CuMn2Se4 (Fd-3m) by DFT-r2SCAN => density 5.69 g/cm³, energy relative to the most stable decomposition products -38 meV atom⁻¹, cohesive energy 3.57 eV/atom, D(EF) 0.41 per eV per atom
tetragonal V₉As (P4/m) by DFT-PBEsol => average volume per atom 13 Å³ per atom
monoclinic CsCuSe₄ (P2₁) by DFT-r2SCAN => enthalpy of formation -0.5 eV/atom
orthorhombic TmPdZn (Pnma) by DFT-r2SCAN => Bader charge on Pd -1.40 e
monoclinic Cs₂Li₂Zn₃Se₅ (Cm) by DFT-r2SCAN => average volume per atom 26 Å³ per atom
Li2HgO2 (I4/mmm) by DFT-r2SCAN => bulk modulus B0 71 GPa
rhombohedral LiHSe (lithium hydrogen selenide) (R3̄) by DFT-PBE => average volume per atom 23 Å³ per atom
tetragonal Hf₅NiSb₂ (I4/mcm) by DFT-r2SCAN => total magnetic moment per atom 0.2 μB per atom
LaNi3Al5 (P4mm) by DFT-PBE => total magnetic moment per atom 0.0 μB per atom
tetragonal Cs₃AuC₄ (I4/mmm) by DFT-HSE06 => calculated electronic band gap 3.2 eV
tetragonal KRhPtSb₂ (P4/nmm) by DFT-r2SCAN => total magnetic moment per atom 0.0 μB per atom
D019 MoCo₃ by DFT-PBE => bulk modulus B0 264 GPa